First-principles data

formula & symmetry & theory & formation energy per atom [eV per atom] \\
\hline
double perovskite Ca$_2$ScSbO$_6$ & - & r2SCAN meta-GGA & -2.97 \\
NaFeP & P4/nmm, no. 129 & PET-OMat-S (machine-learned potential) & -0.50 \\